First-principles data

| Formula | Case | Method | Remark | Energy required to form the defect in charge state -2 [eV] |
|---|---|---|---|---|
| O interstitial in low-density amorphous InGaZnO4 (5.53 g/cm³) | at a site where it rests at charge 0 as a peroxide ion, with O bonded to Ga at 1.87 Å, Zn at 1.95 Å, and O bonded to Zn at 1.96 Å, Zn at 2.19 Å, Fermi level at the conduction band minimum, against ½O2 | HISS | a learned potential made the glass; not checked against measurements, and a related check on crystals missed; one site in one model | -1.72 |